Task: estimate the ωB97X-D3(BJ) result for gaseous ZnCl(hfac)⁻ (doublet, anion of: chloro(hexafluoroacetylacetonato)zinc).
Answer: internuclear separation R(Zn–Cl) 2.167 Å, distance between the central Zn atom and a coordinating O atom 1.899 Å, Cl–Zn–O interatomic angle 128 ° and angle O-Zn-O 103 °

Task: estimate the ωB97X-D3(BJ) result for gaseous ZnCl(iPr-amd)⁺ (doublet, cation of: chloro(N,N'-diisopropylacetamidinato)zinc).
Answer: internuclear separation R(Zn–Cl) 2.080 Å, distance between the central Zn atom and a coordinating N atom 2.068 Å, smallest chlorine–zinc–nitrogen angle 148 °, θ$_{max}$(Cl–Zn–N) 149 ° and angle N-Zn-N 63 °

Task: estimate the ωB97X-D3(BJ) result for the exchange reaction ZnCl$_{2}$(g) + Al(CH$_{3}$)$_{3}$(g) → Zn(CH$_{3}$)Cl(g) + Al(CH$_{3}$)$_{2}$Cl(g).
Answer: Zn–Cl interatomic distance for the bond that reacts in the first reactant 2.08 Å, Mayer bond order of the first reactant's reacting zinc–chlorine bond 1.10, net charge on the Zn atom in reactant 1 by Hirshfeld partitioning 0.56 e, second reactant's reacting Al–C bond length 1.96 Å, Mayer bond order of the second reactant's reacting aluminum–carbon bond 1.05 and Hirshfeld charge on Al in the second reactant 0.59 e

Q: What does ωB97X-D3(BJ) give for gaseous ZnClBr⁺ (doublet, cation of: bromochlorozinc)?
A: The internuclear separation R(Zn–Cl) is 2.043 Å, the internuclear separation R(Zn–Br) is 2.388 Å and the Br–Zn–Cl interatomic angle is 180 °.

Q: What does ωB97X-D3(BJ) give for Zn(C$_{2}$H$_{5}$)$_{2}$ + HCl → Zn(C$_{2}$H$_{5}$)Cl + C$_{2}$H$_{6}$ (gas-phase protonolysis)?
A: The new Zn–Cl bond length in the first product is 2.11 Å, the MBO of the newly formed Zn–Cl bond in product 1 is 1.02, the Hirshfeld charge q(Zn) in the first product is 0.50 e, the H-C bond length in the second product (bond formed by the reaction) is 1.10 Å and the MBO of the newly formed H–C bond in product 2 is 0.98.

Task: estimate the PBE0-D3(BJ) result for gaseous ZnCl(NHEt).
Answer: interatomic distance between the central zinc atom and the chlorine atom of the ligand 2.076 Å, interatomic distance between the central zinc atom and the nitrogen atom of the ligand 1.794 Å, partial charge on the central Zn from IAO population analysis 1.33 e and q$_{Bader}$(Zn), central atom 1.08 e

Task: estimate the ωB97X-D3(BJ) result for gaseous ZnCl(NEt2) (name: chloro(diethylamido)zinc).
Answer: internuclear separation R(Zn–Cl) 2.097 Å, internuclear separation R(Zn–N) 1.808 Å and Cl–Zn–N interatomic angle 180 °

Task: estimate the ωB97X-D3(BJ) result for the pre-reaction complex of the gas-phase ligand exchange ZnCl$_{2}$ + AlH(CH$_{3}$)$_{2}$ → ZnHCl + Al(CH$_{3}$)$_{2}$Cl (spin multiplicity 1).
Answer: length of the Zn–Cl bond that is cleaved in the reaction 2.30 Å, zinc-chlorine bond order from Mayer analysis for the bond that the reaction breaks 0.61, length of the Al–H bond that is cleaved in the reaction 1.58 Å, aluminum-hydrogen bond order from Mayer analysis for the bond that the reaction breaks 0.96, distance between the Zn and H atoms that become bonded in the reaction 3.65 Å and Mayer bond index of the Zn-H bond that the reaction creates 0.00

Task: estimate the ωB97X-D3(BJ) result for gaseous ZnCl(NMe2)⁺ (doublet, cation of: chloro(dimethylamido)zinc).
Answer: internuclear separation R(Zn–Cl) 2.047 Å, internuclear separation R(Zn–N) 1.915 Å and Cl–Zn–N interatomic angle 180 °

Task: estimate the ωB97X-D3(BJ) result for gaseous ZnCl(StBu) (name: (tert-butanethiolato)chlorozinc).
Answer: internuclear separation R(Zn–Cl) 2.100 Å, internuclear separation R(Zn–S) 2.143 Å and Cl–Zn–S interatomic angle 179 °

Q: What does PBE0-D3(BJ) give for gaseous ZnCl(NH2)?
A: The interatomic distance between the central zinc atom and the chlorine atom of the ligand is 2.074 Å, the interatomic distance between the central zinc atom and the nitrogen atom of the ligand is 1.801 Å, the partial charge on the central Zn from IAO population analysis is 1.33 e and the q$_{Bader}$(Zn), central atom is 1.08 e.

Q: What does ωB97X-D3(BJ) give for gaseous ZnCl2(CO)⁻ (doublet, anion of: carbonyldichlorozinc)?
A: The distance between the central Zn atom and a coordinating Cl atom is 2.226 Å, the internuclear separation R(Zn–C) is 2.021 Å, the C–Zn–Cl interatomic angle is 120 ° and the angle Cl-Zn-Cl is 119 °.